DFT results

sarcopside Fe3P2O8 in P21/c by HSE06 → theoretical band gap 3.95 eV
Ca5Sn2Bi in I4/mcm by r2SCAN+rVV10 → magnetic moment 0.00 μB per atom
Cr3Te4 in C2/m by r2SCAN, with faces that a learned potential relaxed and DFT didn't → formation energy of a 5 nm particle, from slabs that a learned potential relaxed and DFT didn't -0.346 eV per atom
Zr2Y3N4 in P-3m1 by r2SCAN+rVV10 → largest atomic moment 0.12 μB, magnetisation 0.00 T, size of the spin polarisation at Fermi level 0.00 %
ZrTe3 in P21/m, scheme: MBD-FI, parts: layers by HSE06+TS (on r2SCAN+rVV10's structures) → exfoliation energy in HSE06+TS 30.13 meV/Å²
Ca6SnO8 in Fm-3m by r2SCANh → volume 14.3 Å³ per atom
PdNi2Si4(10-10) surface in R-3m, spin polarisation off by r2SCAN → surface energy 1.63 J/m²
HfCo4Al in F-43m by r2SCAN → magnetic moment 0.87 μB per atom
Ir2VTi in Cmcm by r2SCAN → formation energy -0.80 eV per atom
Ag2In2Te3S in C2 by an optimally tuned hybrid with spin-orbit coupling → theoretical band gap 1.14 eV
VTiC in I-42d, F interstitial by r2SCAN → binding energy of one added F atom 2.85 eV, volume that one added F atom takes up 4.8 Å³, change of the cell's net moment with one F atom added 0.00 μB
Ti3Ba3O8 in Cmcm by r2SCAN → largest atomic moment 0.46 μB, magnetisation 0.11 T, size of the spin polarisation at Fermi level 81 %